Computed values

According to rVV10, C12H16Cl2AgN4O8 (P-1) (remark: without LO-TO splitting) has a highest zone-center phonon frequency of 3373 cm-1.
According to PBEsol, intermetallic FeRh₄ZnCd₂ (P4/mmm) (remark: not the ground state; without LO-TO splitting) has a highest zone-center phonon frequency of 242 cm-1.